First-principles data

TPSS gives rhombohedral AlGaS6Sc2 (space group R3) (+2% uniaxial strain along [0001], other dimensions held) a computed lowest direct bandgap of 2.008 eV.